[DFT-PBEsol] BiAg₄Au₅ (#156), fixed Au₅In₄Bi cell: N(E) within ~0.2 eV of EF = 0.405 states/eV per atom
[DFT (LDA)] CaGe₂P₂ (#166), (0001) biaxial strain, ε = +1.6%: N(E) within ~0.2 eV of EF = 0.087 states/eV per atom
[DFT-PBEsol] SnZnPb₂Te₄ (#10), fixed Pb₂CdSnTe₄ cell: N(E) within ~0.2 eV of EF = 0.169 states/eV per atom
[hybrid DFT (HSE06)] Co₄TaCa₂Si₃ (#115), fixed Ca₂TaIr₄Si₃ cell: N(E) within ~0.2 eV of EF = 0.410 states/eV per atom
[DFT (LDA)] AgPdSn (F-43m): N(E) within ~0.2 eV of EF = 0.414 states/eV per atom, mean Fermi speed = 10.55 10⁵ m/s, polycrystalline shear modulus in the Voigt-Reuss-Hill approximation = 10.12 GPa, aggregate Young's modulus Y (VRH) = 29.52 GPa, elastic stiffness c11 = 133.3 GPa, elastic stiffness c12 = 109.9 GPa
[DFT (LDA)] NiCo₃S₆ (#148): N(E) within ~0.2 eV of EF = 0.629 states/eV per atom
[DFT-PBEsol] Hf2CrZn (P4/mmm): N(E) within ~0.2 eV of EF = 0.991 states/eV per atom, mean Fermi speed = 3.046 10⁵ m/s, polycrystalline shear modulus in the Voigt-Reuss-Hill approximation = 50.04 GPa, aggregate Young's modulus Y (VRH) = 133.6 GPa, elastic stiffness c11 = 213.9 GPa, elastic stiffness c12 = 104.4 GPa
[DFT-PBEsol] PdNi₅ (#123), FM state: N(E) within ~0.2 eV of EF = 1.664 states/eV per atom, spin polarisation in the vicinity of the Fermi level = -78.28 %, highest spin magnetic moment among all atomic sites = 0.698 μB
[DFT (r2SCAN)] InGe₂Te₃ (#71), (001) biaxial strain, ε = -1.5%: N(E) within ~0.2 eV of EF = 0.273 states/eV per atom, elastic strain energy = 3.506 meV atom⁻¹, ⟨σ∥⟩ (tension positive) = -1.492 GPa
[DFT (LDA)] Bi₂ScTe₄ (#166): N(E) within ~0.2 eV of EF = 0.638 states/eV per atom
[MVS] Mo₂TaB₂ (#127): N(E) within ~0.2 eV of EF = 0.467 states/eV per atom
[DFT (LDA)] Fe (#225), strained +2.4% in shear between [001] and [110]: N(E) within ~0.2 eV of EF = 1.524 states/eV per atom, mean Fermi speed = 3.940 10⁵ m/s, highest spin magnetic moment among all atomic sites = 0.000 μB, elastic strain energy = 4.740 meV atom⁻¹, σ_shear = 6.317 GPa; vs measured: unstrained Fe (γ (fcc), Fm-3m): ordered moment = 0.7 μB (for Fe, approximate, metastable γ-Fe at low temperature)